Calculated properties

crystal & symmetry & case & functional & result \\
\hline
Sr2La4Mg2RuO12 & P4/nmm & 99Ru Mössbauer spectrum & r2SCAN meta-GGA & Ru Mössbauer isomer shift with respect to ruthenium metal -0.28 mm/s \\
K$_{2}$URuO$_{6}$ & Fm$\bar{3}$m, No. 225 & 99Ru Mössbauer resonance & r2SCAN meta-GGA & Ru Mössbauer isomer shift with respect to ruthenium metal -0.24 mm/s; e²qQ for Ru 0.63 mm/s; electric field gradient (EFG) V$_{zz}$ at ruthenium nuclei 8.17 ×10²¹ V/m²; η of the EFG at Ru 0.00 \\
RuGa & C2/m, No. 12 & 99Ru Mössbauer resonance & r2SCAN meta-GGA & Ru Mössbauer isomer shift with respect to ruthenium metal -0.41 mm/s; e²qQ for Ru -0.07 mm/s; electric field gradient (EFG) V$_{zz}$ at ruthenium nuclei -0.86 ×10²¹ V/m²; η of the EFG at Ru 0.49 \\
ScRuSn4 & I4/mcm & 99Ru Mössbauer spectrum & r2SCAN meta-GGA & Ru Mössbauer isomer shift with respect to ruthenium metal -0.59 mm/s; e²qQ for Ru -0.13 mm/s; electric field gradient (EFG) V$_{zz}$ at ruthenium nuclei -1.63 ×10²¹ V/m²; η of the EFG at Ru 0.00 \\